DFT results

bare TiN(100) versus amorphous Si3N4 with 4.3 NH2 and 4.3 NH per nm², initial uptake of tricarbonyl(trimethylenemethane)ruthenium after the inhibitor trichloro(propyl)silane (100 Pa; a full layer wherever it stays), precursor at 10 Pa
functional: transition-state theory on optB88-vdW//r²SCAN+rVV10 (no better than guessing on published processes)
remark: r2SCAN+rVV10 missed its lab check on sticking probabilities; first steps on ideal surfaces, not a film's selectivity; one patch of a glass that a learned potential made; the slab has a lower form; this approach missed its lab check on selectivity; uptake on Si3N4 is rough; uptake on TiN(100) is rough
log₁₀ of the uptake selectivity ratio, TiN(100) over Si$_3$N$_4$, at 150 °C: 13.9